Simulation summary

At the DD-PBE0 on HSE06 geometries level, the Ti_{Zr}–Mg_{Zr} center in monoclinic zirconia (charge -1, spin 1/2, about C1 symmetry, nucleus: Zr with 7 O at 2.03 to 2.26 Å, 2.21 Å from the atom with the most spin) (remark: this charge is never the stable one) shows a ⁹¹Zr nuclear quadrupole coupling constant (NQCC) of 19.2 MHz and a Voronoi atomic spin population ρ of -0.012 electrons.
According to HSE06, the Li_{Mg}–B_{Mg} center in rock-salt magnesium oxide (charge +1, spin 1/2, about Cs symmetry, nucleus: Mg with 6 O at 2.00 to 2.20 Å, 2.2 Å from the atom with the most spin) (remark: HSE06, which gave the structure, may spread the hole too far; the isotropic part lacks core polarization) has a ²⁵Mg isotropic hyperfine coupling constant of 6.31 MHz and a b(²⁵Mg) = (A∥ − a)/2 of -0.82 MHz.
At the ωB97M-V/SMD//B3LYP-D4 level, the silicon nitride wet-etch step in which aqueous H3O⁺ breaks the Si-N bond of the model cluster Si(NH2)2(OH)-NHSiH3 by acid hydrolysis (6 additional explicit water molecules, 1 M etchant, associative mechanism) (remark: this method missed its lab check; probably overstates the barrier, as another protonated group would leave first; ωB97M-V's Si-N barriers are far below those from measured etch rates) shows an overall free-energy barrier ΔG‡ (25 °C, largest climb from the reactants or any earlier minimum) of 69.8 kJ mol⁻¹ and a log10(k_Eyring/s⁻¹) per bond at 25 °C with 1 mol/L etchant of 0.6.
According to r2SCAN+rVV10, the band of the Si-O stretch of OH bonded to Si (mixed with the motion of the slab's own bonds; the higher in wavenumber of 2 such; 2 modes per cell) at the reacting site after the step O-H* + Mo(NtBu)2(NMe2)2 → O-Mo(NtBu)2(NMe2)* + HNMe2 on alpha-cristobalite SiO2 (101) surface carrying 4.9 × 10¹⁴ single silanols/cm² (1.6 nm² per periodic cell) (remark: not checked against measurements; the product may have lower forms) has an infrared band strength per cell for out-of-plane polarisation of 80 km/mol.
According to r2SCAN ΔSCF, the S_{O}–Be_{Ga} center in monoclinic gallium oxide (charge +3, on the O site with 4 Ga at 1.87 to 2.07 Å and the Ga site with 6 O at 1.94 to 2.07 Å, atom: S with 2 O at 1.58 to 1.59 Å, 1 Be at 2.12 Å and 1 Ga at 2.48 Å, part of the defect) (remark: such values missed their lab check, which had only other elements) has a S 2p core-level shift with respect to S_O in the 0 charge state of 5.67 eV, an initial-state component of the S 2p XPS chemical shift, referenced to sulfur substituting for oxygen in the 0 charge state of 5.36 eV and a final-state screening term in ΔE_B(S 2p) relative to S_O(q = 0) of 0.31 eV.
At the binary-encounter-Bethe (BEB) theory on G0W0 levels//ωB97X-D3(BJ) level, gaseous TaOF3 (name: trifluorooxotantalum) (remark: not checked against measurements) shows a total ionisation cross section σ_ion for 15 eV electrons of 0.262 Å², a total ionisation cross section σ_ion for 20 eV electrons of 1.59 Å², a total ionisation cross section σ_ion for 30 eV electrons of 4.24 Å², a total ionisation cross section σ_ion for 50 eV electrons of 7.00 Å², a total ionisation cross section σ_ion for 70 eV electrons of 8.20 Å² and a total ionisation cross section σ_ion for 100 eV electrons of 8.73 Å².
At the r2SCAN+rVV10 level, the etch step (*N)SnF3 + HF(g) → *NH + SnF4(g) (HF breaking the last Sn-N back bond; once the site has reacted with 2 HF; Sn in place of the reacting Si atom; the site also has a dative bond to *NH; the site also has a dative bond to *NH2) on β-Si3N4(0001) with a mixed termination of 6.0 NH2 nm⁻² and 6.0 NH nm⁻² (A_cell = 1.50 nm²) (remark: not checked against measurements) shows an E_ads = E(surface + reactant) − E(surface) − E(reactant) of -0.91 eV.
At the PBEsol on HSE06 geometries level, the Ti_{Hf}–Mg_{Hf} center in polar orthorhombic hafnium oxide in #29 (spin-1/2 center with charge -1 and roughly C1 symmetry) (remark: this charge is never the stable one; the electron may be partly the host's own) shows a net unpaired spin on all hafnium atoms combined of -0.02 electrons, a net unpaired spin on all magnesium atoms combined of 0.00 electrons, a net unpaired spin on all oxygen atoms combined of 1.03 electrons and a net unpaired spin on all titanium atoms combined of 0.00 electrons.
At the B3LYP-D4/C-PCM with no outer waters level, [Sn(C2H4NO2)(OH)4]⁻(aq) (octahedral, singlet, ligand bound by 1 amine N and 1 carboxyl O; ligand, in any protonation state: glycinate) shows a d(O–H) of the most positively charged hydrogen of 0.970 angstrom, a zero-point vibrational energy (ZPVE) of 318.3 kJ mol⁻¹ and a CN(Sn) of 6.
At the PBEsol on r2SCAN geometries level, vacancy-mediated germanium diffusion in palladium silicide (Pd2Si) in #189 (on the Pd sublattice, in a pair with one Pd vacancy) (remark: the same calculation in r2SCAN missed its lab check) shows a Q at fixed vacancy concentration of 0.89 eV.
At the r²SCAN level, a Ga atom (bonded to 4 O; 3.55 Å from the defect) at an O vacancy (charge 0; the missing O was bonded to 1 Ga and 2 Zn; nearest metals Zn at 1.6 Å, Ga at 1.6 Å, Zn at 2.1 Å, Zn at 3.3 Å and Ga at 3.3 Å) in amorphous In-Ga-Zn oxide (In:Ga:Zn = 1:1:2) (remark: not checked against measurements; a learned potential made the glass; includes a lasting rearrangement of the glass; with the core hole its sign may differ) shows a ΔE_B(Ga 1s, initial state) with respect to the pristine-film Ga average of -0.04 eV and an initial-state gallium 1s core-electron binding energy minus that of the same atom without the defect of 0.17 eV.
According to r2SCAN+rVV10//rev-vdW-DF2, the reaction (CH3)2NNH2* → N(CH3)2* + NH2* on Ru(0001) precovered with 1.3 dmbd per nm² (1.59 nm² cell, dmbd: 2,3-dimethylbutadiene) (remark: the same calculation in rev-vdW-DF2 missed its lab check on clean surfaces' barriers; any barrier to entering the layer is left out) has a transition-state energy relative to the gas-phase reactant of -1.27 eV.
At the PBE0-D3(BJ) on r2SCAN+rVV10 geometries level, the reaction Si-O + HBr → Si-Br + H-O of one molecule with one Si-O bond in amorphous SiO2 (OH/Si = 1/6, modeled as Si36O75H6) (lowest of all such bonds tested) (remark: barely checked against measurements; the glass is a bond-switching model; probably about 0.2 eV too low, to judge by coupled cluster on molecules; a higher saddle may lie on the way) shows a saddle-point energy (isolated molecule + pristine glass taken as zero) of 0.60 eV.
At the HSE06 level, a Ge_{La} center in hexagonal lanthanum oxide in #164 (charge 0, spin 1/2, about C3v symmetry, nucleus: O with 1 Ge at 1.93 Å and 3 La at 2.51 to 2.56 Å, 1.93 Å from the atom with the most spin, mean of 3 alike) (remark: this charge is never the stable one) shows a ¹⁷O HFC principal value A_ii (lowest in magnitude) of -80.5 MHz, a ¹⁷O A-tensor eigenvalue of intermediate magnitude of -81.0 MHz, a largest-magnitude principal value of the ¹⁷O hyperfine tensor of -141 MHz and a core contribution to the ¹⁷O Fermi contact term of 15.8 MHz.
At the r2SCAN with a full core hole level, an O atom (neighbours Zn at 1.91 Å (which has 4 O), In at 2.07 Å (5 O), In at 2.15 Å (4 O); 3.46 Å from the defect) at an O vacancy (charge 0; the missing O was bonded to 3 In and 1 Zn; nearest metals In at 1.9 Å, In at 2.2 Å, Zn at 2.5 Å, In at 2.6 Å and Ga at 3.2 Å) in a-InGaZnO (In:Ga:Zn = 4:1:1) (broadening = 1 eV, energy calibrated to expt. ZnO peak) (remark: such values missed their lab check; a learned potential made the glass) shows an O K-edge absorption onset at a cross section of 0.25 Mb of 531.00 eV, an absorption-weighted mean photon energy ⟨E⟩ at the O K edge from 528 to 548 eV of 538.24 eV, an O K-edge XAS peak position (1st of 3 peaks) of 534.3 eV, an O K-edge absorption peak energy (2nd of 3 peaks) of 536.5 eV and a position of the 3rd of 3 oxygen K-edge X-ray absorption peaks of 539.8 eV.
According to HSE06 + one-dimensional multiphonon theory, a Ge_{Hf} center in HZO (HfZrO4) in #7 (total magnetization (μB): 1 for q = -1, 0 for q = -2) (remark: one charge is never the lowest (negative U); such values missed their lab check badly, and real capture can be far faster) has an electron capture cross section by direct multiphonon emission at 300 K for the defect in charge state -1 of 8.3e-19 cm², an electron capture cross section by direct multiphonon emission at 150 K for the defect in charge state -1 of 1.4e-19 cm², an electron capture cross section by direct multiphonon emission at 450 K for the defect in charge state -1 of 2.4e-18 cm², a nonradiative electron capture coefficient at 300 K, direct multiphonon emission, for a center initially in charge state -1 of 7.2e-12 cm³/s and a thermal activation energy of σ_n near 300 K, electron capture at q = -1 of 0.07 eV.
According to LAK on r2SCAN geometries, a Zn atom (bonded to 4 O; 3.73 Å from the defect) at interstitial H (charge +1; as a hydroxyl; nearest metals Zn at 2.3 Å, Zn at 2.3 Å, Zn at 2.5 Å, Zn at 2.6 Å and Zn at 2.6 Å) in amorphous Ga-Zn oxide (Ga:Zn = 1:5) (remark: such values missed their lab check; a learned potential made the glass; the sign means little, as η is near 1) has a ⁶⁷Zn NMR quadrupolar coupling parameter C_Q of 30.4 MHz.
According to r²SCAN, a Zn atom (bonded to 4 O; 2.89 Å from the defect) at an O vacancy holding two H (charge +2; as one H on metal and a hydroxyl; the missing O was bonded to 2 Ga and 1 Zn; nearest metals Ga at 1.9 Å, Ga at 1.9 Å, Ga at 2.9 Å, Zn at 3.0 Å and Zn at 3.3 Å) in amorphous Ga-Zn oxide (Ga:Zn = 1:2) (remark: not checked against measurements; a learned potential made the glass; without the cell's charged background, about 0.2 eV higher per unit of positive charge; with the core hole its sign may differ) has a ΔE_B(Zn 1s, initial state) with respect to the pristine-film Zn average of -0.27 eV and an initial-state zinc 1s core-electron binding energy minus that of the same atom without the defect of -0.14 eV.
According to HSE06 on r2SCAN geometries, an O atom (bonded to 2 In and 2 Zn; 3.61 Å from the defect) at interstitial H (charge -1; as a hydroxyl; nearest metals Zn at 2.3 Å, Zn at 2.4 Å, In at 2.5 Å, Zn at 2.7 Å and Ga at 2.8 Å) in a-InGaZnO (In:Ga:Zn = 5:1:3) (remark: such values missed their lab check; a learned potential made the glass; the structure isn't a minimum in HSE06; it may ionize in a larger cell; metals trap two of the electrons, and in HSE06 such forms are almost never as stable as charge +1; includes a lasting rearrangement of the glass; the sign means little, as η is near 1) has a nuclear quadrupole coupling constant C_Q of ¹⁷O of 2.79 MHz.
According to r²SCAN, the O_{i}–Ti_{In} center in bixbyite indium oxide (charge -1, C1 symmetry, local vibrational mode: the 2nd highest of 4, mostly of atoms other than the defect's O) (remark: its lab check passed, but had no case like this) has a harmonic ¹⁶O → ¹⁸O isotope shift for the defect O atom of -2.6 cm⁻¹.
According to r2SCAN on HSE06 geometries, the Ge_{Si}–Au_{Si} center in diamond cubic silicon (charge 0, spin 3/2, about C3v symmetry, nucleus: Si with 4 Si at 2.35 to 2.36 Å, 5.91 Å from the atom with the most spin, mean of 3 alike) (remark: the ground state is unsure) has a Voronoi atomic spin population ρ of 0.035 electrons.
At the LAK on r2SCAN geometries level, an O atom (bonded to 2 In and 1 Zn; 2.73 Å from the defect) at interstitial H (charge -1; as H on metal; nearest metals In at 1.8 Å, In at 1.9 Å, In at 3.1 Å, In at 3.3 Å and Ga at 3.4 Å) in a-InGaZnO (In:Ga:Zn = 3:1:1) (remark: such values missed their lab check; a learned potential made the glass; usually not the lowest form at this charge) shows a nuclear quadrupole coupling constant C_Q of ¹⁷O of 4.88 MHz.
According to r2SCAN+rVV10, HfO2 in the polar orthorhombic Pca2_1 structure with La replacing 3.12% and Y replacing 3.12% of the cations, charge-balanced by vacancies on 1.56% of the O sites (fully relaxed, one Hf30LaYO63 special quasirandom structure (SQS), single-domain, x_1 along the long axis and x_3 along P, with P referenced to fluorite) (remark: not checked against measurements) has a stiffness tensor element c11 of 388 GPa, a stiffness tensor element c22 of 382 GPa, a stiffness tensor element c33 of 381 GPa, a stiffness tensor element c23 of 124 GPa, a stiffness tensor element c13 of 115 GPa and a stiffness tensor element c12 of 148 GPa.
According to r2SCAN on PBEsol geometries, Mo on Ir's site at the 1/2⟨110⟩ 60° dislocation in iridium (Ir) in #225 (Burgers vector b = 1/2⟨110⟩, ξ = ⟨110⟩, glide on (111), linear defect density of 1 per 8.1 Å) (remark: this method missed its lab check in other metals) has a defect–dislocation binding energy, positive for attraction of 0.45 eV.